We ran r²SCAN+rVV10 on amorphous Si81Li12B7 oxide (remark: a learned potential made the glass) and found that its electronic dielectric constant is 2.18 and its static dielectric constant is 4.56.

We ran r²SCAN+rVV10 on amorphous Ta77Y23 oxide (remark: a learned potential made the glass) and found that its electronic dielectric constant is 4.30 and its static dielectric constant is 19.4.

We ran r²SCAN+rVV10 on a-AlSiBMgON (17.5 at.% Al, 10.4 at.% Si, 7.2 at.% B, 4.8 at.% Mg, 55.3 at.% O and 4.8 at.% N) (remark: a learned potential made the glass) and found that its electronic dielectric constant is 2.63 and its static dielectric constant is 6.79.

When a-Se-As-Sb-In (29 at.% As, 10 at.% Sb and 9 at.% In, balance Se) is calculated with r²SCAN+rVV10 (remark: a learned potential made the glass), the electronic dielectric constant is 9.57 and the static dielectric constant is 18.8.

When amorphous niobium gallium silicon oxide (Nb0.78Ga0.15Si0.07O2.315) is calculated with r²SCAN+rVV10 (remark: a learned potential made the glass), the electronic dielectric constant is 4.17 and the static dielectric constant is 20.8.

When amorphous Sn67Al33 oxide is calculated with r²SCAN+rVV10 (remark: a learned potential made the glass), the electronic dielectric constant is 3.92 and the static dielectric constant is 13.2.

When amorphous Hf84Mg16 oxynitride with 49% N is calculated with r²SCAN+rVV10 (remark: a learned potential made the glass), the electronic dielectric constant is 5.77 and the static dielectric constant is 27.0.

We ran r²SCAN+rVV10 on amorphous aluminum hafnium scandium oxide (Al0.62Hf0.24Sc0.14O1.62) (remark: a learned potential made the glass) and found that its electronic dielectric constant is 3.45 and its static dielectric constant is 13.3.

When a-Se-Ge-As (27 at.% Ge and 22 at.% As, balance Se) is calculated with r²SCAN+rVV10 (remark: a learned potential made the glass), the electronic dielectric constant is 8.63 and the static dielectric constant is 12.6.

We ran r²SCAN+rVV10 on amorphous indium silicon oxide (In0.89Si0.11O1.555) (remark: a learned potential made the glass) and found that its electronic dielectric constant is 4.23 and its static dielectric constant is 15.6.

When amorphous Ta50Bi45Ge5 oxide is calculated with r²SCAN+rVV10 (remark: a learned potential made the glass), the electronic dielectric constant is 4.58 and the static dielectric constant is 25.3.

When amorphous Ta53Si21Al13Ti13 oxide is calculated with r²SCAN+rVV10 (remark: a learned potential made the glass), the electronic dielectric constant is 3.67 and the static dielectric constant is 12.3.

When amorphous hafnium titanium yttrium oxide (Hf0.59Ti0.29Y0.12O1.94) is calculated with r²SCAN+rVV10 (remark: a learned potential made the glass), the electronic dielectric constant is 4.73 and the static dielectric constant is 20.9.

We ran r²SCAN+rVV10 on amorphous Si90B10 oxynitride with 68% N (remark: a learned potential made the glass) and found that its electronic dielectric constant is 3.49 and its static dielectric constant is 7.09.

We ran r²SCAN+rVV10 on amorphous boron titanium aluminum oxide (B0.51Ti0.25Al0.24O1.625) (remark: a learned potential made the glass) and found that its electronic dielectric constant is 3.06 and its static dielectric constant is 7.88.

We ran r²SCAN+rVV10 on amorphous Hf45Si28Mg18Ti9 oxide (remark: a learned potential made the glass) and found that its electronic dielectric constant is 3.55 and its static dielectric constant is 13.4.

We ran r²SCAN+rVV10 on a-Se-Ge-In (19 at.% Ge and 11 at.% In, balance Se) (remark: a learned potential made the glass) and found that its electronic dielectric constant is 6.98 and its static dielectric constant is 11.3.

We ran r²SCAN+rVV10 on amorphous As31Te50Se19 (remark: a learned potential made the glass) and found that its electronic dielectric constant is 15.0 and its static dielectric constant is 27.1.

We ran r²SCAN+rVV10 on amorphous silicon boron potassium oxide (Si0.5B0.25K0.25O1.5) (remark: a learned potential made the glass) and found that its electronic dielectric constant is 2.19 and its static dielectric constant is 5.27.

We ran r²SCAN+rVV10 on amorphous tantalum silicon zirconium yttrium oxide (Ta0.38Si0.3Zr0.22Y0.1O2.14) (remark: a learned potential made the glass) and found that its electronic dielectric constant is 3.67 and its static dielectric constant is 13.8.

When amorphous La55Si45 oxide is calculated with r²SCAN+rVV10 (remark: a learned potential made the glass), the electronic dielectric constant is 3.39 and the static dielectric constant is 16.5.

When amorphous Si77Sr14Mg9 oxide is calculated with r²SCAN+rVV10 (remark: a learned potential made the glass), the electronic dielectric constant is 2.33 and the static dielectric constant is 5.59.

We ran r²SCAN+rVV10 on amorphous tantalum lutetium silicon oxide (Ta0.59Lu0.22Si0.19O2.185) (remark: a learned potential made the glass) and found that its electronic dielectric constant is 3.74 and its static dielectric constant is 14.7.

When a-IZO (In:Zn = 76:24) is calculated with r²SCAN+rVV10 (remark: a learned potential made the glass), the electronic dielectric constant is 4.54 and the static dielectric constant is 15.7.